First-principles data

| Crystal | Symmetry | Functional | ΔH_f [eV atom⁻¹] |
|---|---|---|---|
| YbSr6Ba2S9 | P-31m | r²SCAN+rVV10 | -2.45 |
| Al6Mg10B | P-3m1 | r²SCAN | 0.11 |
| Sc2Te3 | Immm | r²SCAN+rVV10 | -1.41 |
| La16O23(O2) | P1 | r²SCAN | -3.58 |
| K2Pt3Ge4 | I4/mmm | r²SCAN+rVV10 | -0.34 |
| Ir2N | P-3m1 | r²SCAN+rVV10 | 0.42 |
| Na2InGaTe4 | I-4 | HSE06+D3 | -0.65 |
| OsMoB4 | Pnma | r²SCAN | -0.37 |
| AuSi7(P2O7)8 | P-1 | r²SCAN | -2.36 |
| LiGeNbO5 | Pnma | r²SCAN | -2.42 |
| GdO | P3m1 | r²SCAN+rVV10 | -3.05 |
| AlLaN2 | Pna2_1 | r²SCAN | -1.47 |